Crystal  Space group  Case  Functional  E_form [eV]
cubic perovskite CaCsF₃  #221  neutral point defect V_Cs, 35-atom cell, from the pure elements  DFT (PBEsol)  6.49